[HSE06 on r²SCAN+rVV10 geometries] HfSe₂/Al₂Se₃ heterobilayer with polar α-In₂Se₃-type Al₂Se₃, 1×1 on 1×1 cells, the polar layer strained to fit, as the polar layer's dipole switches from away from HfSe2 to toward it (remark: not checked against measurements): ΔVBO (HfSe₂ VBM − polar-layer VBM) = -1.951 eV, change in the mean on-site electrostatic potential of HfSe₂ referenced to that of the polar layer = 1.929 V